amorphous InGaZnO4 (cooled at 270 K/ps), O atom (bonded to 2 In and 1 Ga; 3.87 Å from the defect) at an O vacancy holding one H (charge -1; as H on metal; the missing O was bonded to 2 In, 1 Ga and 1 Zn; nearest metals In at 1.9 Å, Ga at 1.9 Å, Zn at 2.0 Å, In at 2.7 Å and Ga at 3.6 Å); LAK on r2SCAN geometries (remark: such values missed their lab check; a learned potential made the glass; it may ionize in a larger cell; metals trap two of the electrons, and in HSE06 such forms are almost never as stable as charge +1); C_Q (e²qQ/h) of ¹⁷O 3.77 MHz